Within r2SCAN+rVV10, a HfN(100)/Cu₃Ge(100) stack is found to have a work of separation of 2.26 J/m², a shortest distance across of 2.81 Å and a contact potential of -2.66 eV. Within r2SCAN+rVV10, a Rh(111)/CsICl₂(112̄0) stack (remark: this method failed a lab check: work of separation) is found to have a work of separation of 1.65 J/m². the InP/In₀.₅₆₂₅Al₀.₄₃₇₅As₀.₅P₀.₅ heterojunction, coherently strained to (110)-oriented InP was studied in HSE06 with spin–orbit coupling, where its electron barrier from the first layer into the second equals 0.283 eV, its hole barrier from the first layer into the second equals -0.0742 eV, its calculated first layer's gap equals 1.38 eV and its calculated second layer's gap equals 1.59 eV. a Nb(110)/RhSi(110) stack was studied in r2SCAN+rVV10, where its work of separation equals 4.08 J/m², its shortest distance across equals 2.46 Å and its contact potential equals -0.453 eV.